Crystal	Symmetry	Case	Method	Remark	Result
Re	P6_3/mmc, No. 194	-	r²SCAN	-	unrelaxed bulk modulus (homogeneous strain, fixed internal coordinates) 389 GPa
wurtzite AlN containing 50 at.% scandium relative to total cations	-	0 GPa, Al24Sc24N48 quasirandom supercell, single configuration	r²SCAN+rVV10	-	effective coordination number of Al 3.9; mean Al bond length 1.914 angstrom; effective coordination number of Sc 4.1; mean Sc bond length 2.097 angstrom; effective coordination number of N 3.8; mean N bond length 1.985 angstrom
bare Cu(111) surface	-	reaction HfCp2Cl2 → C10H9Cl2Hf* + H* (by C-H scission; HfCp2Cl2 = dichlorobis(cyclopentadienyl)hafnium), surface cell area 0.88 nm², p = 10 Pa	transition-state theory on r²SCAN+rVV10	this method missed its lab check on sticking probabilities; assumes that the H is carried off	log10 of the net rate per site in s⁻¹ at 150 °C, for this reaction in the absence of competing ones -1.3; log10 of the net rate per site in s⁻¹ at 250 °C, for this reaction in the absence of competing ones -1.3; log10 of the net rate per site in s⁻¹ at 350 °C, for this reaction in the absence of competing ones -1.3; log10 of the net rate per site in s⁻¹ at 450 °C, for this reaction in the absence of competing ones -1.2
CH3CH2CH3* on Si-terminated CoSi2(111)	-	-	detailed balance with unit sticking on optB88-vdW//rev-vdW-DF2	the same calculation in rev-vdW-DF2 missed its lab check on binding energies	desorption rate constant at 200 °C, log10(k/s⁻¹) 11.7; desorption rate constant at 300 °C, log10(k/s⁻¹) 12.2; desorption rate constant at 400 °C, log10(k/s⁻¹) 12.5
gas-phase reaction [Ca(acac)2]2 → 2 Ca(acac)2	-	acac: acetylacetonato	ωB97M-V//PBE0-D3(BJ)	not checked against measurements	ΔH_diss(298 K) 171.7 kJ mol⁻¹; Gibbs free energy of reaction at 298 K and 1 bar 116 kJ mol⁻¹; Gibbs free energy of reaction at 500 K and 1 bar 77 kJ mol⁻¹; Gibbs free energy of reaction at 700 K and 1 bar 37 kJ mol⁻¹
amorphous SiOCN containing 11 atomic percent hydrogen (modeled as Si40O40N18C10H14)	-	reaction Si-C + H2O → Si-OH + H-C of one molecule with one Si-C bond, single representative site, bond length 1.88 Å, nearest neighbors 2 O, 1 N and 1 C for the attacked Si and 2 H and 2 Si for the leaving C, whose other bonds lie at 106°, 106° and 129° to the breaking bond	r²SCAN+rVV10	this method missed its lab check on reaction energies; the glass is a bond-switching model	Δ_rG at 25 °C and gas partial pressures of 1 bar each 0.69 eV; Δ_rG at 400 °C and gas partial pressures of 1 bar each 1.34 eV; Δ_rG at 900 °C and gas partial pressures of 1 bar each 2.17 eV
AlN	-	Li_Al-C_N, minimum-energy configuration at every charge state	r²SCAN	the pair may not be bound; not checked against measurements	(3-/2-) thermodynamic transition level above the valence band edge 3.56 eV; d(E_T − E_V)/dp, -2/-3 level 13 meV/GPa; pressure dependence of the (-2/-3) level depth below E_C, d(E_C − E_T)/dP 29 meV/GPa
amorphous In-Ga-Zn oxide (In:Ga:Zn = 3:1:1)	-	O atom (bonded to 1 In and 2 Ga; 3.64 Å from the defect) at interstitial H (charge +1; as a hydroxyl; nearest metals In at 2.6 Å, Zn at 2.7 Å, In at 2.7 Å, Ga at 2.7 Å and In at 2.8 Å)	r²SCAN	such values missed their lab check; a learned potential made the glass	¹⁷O QCC (C_Q) 6.08 MHz; η_Q 0.53
[Cu(OH)(H2O)5]²⁺(aq)	-	S = 1 state in an octahedral environment	ωB97M-V/SMD//B3LYP-D4 with no outer waters	a ligand is largely a radical, so the oxidation state is only formal	HOMO eigenvalue -11.189 eV; lowest unoccupied molecular orbital (LUMO) energy (state may be diffuse) -2.342 eV; ΔE_solv (continuum model) -944.0 kJ mol⁻¹; electric dipole moment μ (centre-of-mass origin) 7.08 D
aqueous conversion of [Ni(C2H6NO)(H2O)4]⁺ (octahedral, triplet, ligand bound by 1 alcohol O and 1 amine N) to [Ni(C2H7NO)(OH)(H2O)3]⁺ (octahedral, triplet, ligand bound by 1 alcohol OH and 1 amine N, protonated at coordinated alcohol O)	-	balanced by liquid water; ligand, in any protonation state: ethanolamine	ωB97M-V/SMD//B3LYP-D4 with no outer waters	not checked against measurements	standard-state Gibbs free energy change (25 °C) 5.9 kJ mol⁻¹
Si(111):H (1 H per topmost Si)	-	ordered monolayer of the alkene C12H7F17 (Si-H* + R-CH=CH2 → Si-CH2CH2R*, R = 1H,1H,2H,2H-perfluorodecyl), grafting density 3.13 molecules/nm², 2 per simulation cell	rev-vdW-DF2	-	number of gauche torsions along the tails, N_g 0 per cell; average number of bonds to the surface 1 per molecule; average C(molecule)–Si(surface) bond distance 1.92 angstrom
the gas-phase reaction In(NMe2)2(OH) → In(NMe2)2 + OH	-	-	PBE0-D3(BJ)	not checked against measurements	enthalpy of bond dissociation at 298 K 337.0 kJ mol⁻¹; entropy of reaction at 298 K and 1 bar 138 J/(mol K)
zinc-blende SiC	-	Zr_C defect, q = +2, Zr displaced from the lattice site on relaxation, similar to a vacancy–interstitial complex	PBEsol	from a small supercell, whose images affect the defect strongly	minimum principal value of the onsite force-constant tensor Φ_ii of the zirconium atom 24.0 eV/Å²; on-site force constant of Zr along the intermediate principal axis 35.3 eV/Å²; on-site force constant of Zr along the stiffest direction 35.3 eV/Å²
Ti	P6_3/mmc, No. 194	Ag_Ti defect	RPBE on r²SCAN geometries	not checked against measurements	solution energy of Ag relative to bulk Ag 0.29 eV
interstitial W inside the layer in free-standing monolayer 2H-WTe2	-	-	HSE06	such values missed their lab check	(0/1+) thermodynamic transition level above the valence band edge 0.31 eV; (0/1+) thermodynamic transition level below the conduction band edge 1.22 eV; charge-state transition energy E(+1/0) on the absolute vacuum scale -4.69 eV; (1-/0) thermodynamic transition level above the valence band edge 1.38 eV; (1-/0) thermodynamic transition level below the conduction band edge 0.15 eV; charge-state transition energy E(0/-1) on the absolute vacuum scale -3.62 eV
isolated system of one neutral argon atom and one neutral tellurium atom	-	spin treatment: unrestricted, state: lowest found	scalar-relativistic MP2	unlike r2SCAN's	difference between the numbers of majority- and minority-spin electrons at 0.9 Å 0.00
L21 ScPt2In	-	cell and coordinates from the r²SCAN meta-GGA	PBEsol + Boltzmann transport with a constant mean free path	the same calculation in r2SCAN missed its lab check; the lattice has imaginary phonons at 295 K in one or more functionals	295 K ordinary Hall coeff. (low field, − for electrons, + for holes) 0.423 ×10⁻¹⁰ m³/C
Si (Fd-3m) with Bi on 1.85% of the Si sites (9.2×10²⁰ cm⁻³)	-	periodic array of neutral dopants, at the undoped r2SCAN lattice, no spin-orbit coupling	HSE06 on r²SCAN geometries	not checked against measurements	ε_F − ε_c 0.270 eV
the gas-phase silylation SiCl(CH3)3 + Si2H6 → CH3Si(CH3)2SiH3 + SiH3Cl	-	-	PBE0-D3(BJ)//ωB97X-D3(BJ)	not checked against measurements	molar reaction enthalpy Δ_rH at T = 298 K 30.9 kJ mol⁻¹
gas-phase reaction SiCl3(CH2CH2CH3) + Si(OSiH3)3 → SiCl2(CH2CH2CH3) + SiCl(OSiH3)3	-	second reactant: a molecular model of an E′ centre, which is a threefold Si with an unpaired electron; surface modeled: silica	ωB97X-D3(BJ)	-	Si–Cl internuclear separation for the new bond in the second-listed product 2.06 angstrom; Si–Cl Mayer bond order in the second product (new bond) 1.12; Hirshfeld partial charge on Si at the reaction center of the second product 0.57 e
a-InGaZnO (In:Ga:Zn = 10:1:1)	-	O atom (bonded to 4 In at 2.11 to 2.31 Å), quenched structure 1, no defects	LAK on r²SCAN geometries	such values missed their lab check; a learned potential made the glass	¹⁷O QCC (C_Q) 1.57 MHz
O vacancy near the o-Hf0.5Zr0.5O2(100)/a-SiO2 interface	-	0.3 Å into the orthorhombic Hf0.5Zr0.5O2 from interface 1, total charge +2, reaction: H in the O vacancy + H on a nearby anion → the vacancy + H2	HSE06	one path at one site in one model; an end point may not be fully relaxed; the path dips below its end; not checked against measurements	energy of reaction (final minus initial state) -0.36 eV
amorphous indium gallium oxide (1:1 In:Ga) with one O replaced by N	-	avg. over sites	DD-PBE0	a learned potential made the glass; not checked against measurements, and a related check on crystals missed	(1-/1+) thermodynamic transition level below the conduction band edge 1.13 eV; (1-/1+) thermodynamic transition level above the valence band edge 2.46 eV
loss of NCO from AlCl2(NCO) to give AlCl2 in the gas phase	-	-	B2GP-PLYP-D3(BJ)//ωB97X-D3(BJ)	not checked against measurements	energy required to break the bond at T = 0 K 5.27 eV